Calculated properties

We ran DFT (r2SCAN) on WC (No. 187) (WC-type phase, under pure shear stress on (10-11) along [-12-10]) and found that its relative volume change at 1.4% shear strain is 0.0 %, its relative volume change at 3.5% shear strain is 0.1 %, its relative volume change at 7% shear strain is 0.2 %, its relative volume change at 10.5% shear strain is 0.6 %, its relative volume change at 14% shear strain is 1.0 % and its relative volume change at 17.5% shear strain is 1.7 %. We ran TASK on an O vacancy with added H near the interface of Al2O3 on GaN(0001) (2.7 Å into the amorphous Al2O3 from interface 1, the Ga face, (0001), of GaN against Al2O3) (remark: one site in one model; one charge is only metastable; the same calculation in HSE06 missed its lab check) and found that its (+1/0) charge transition level above the VBM of GaN is 3.70 eV.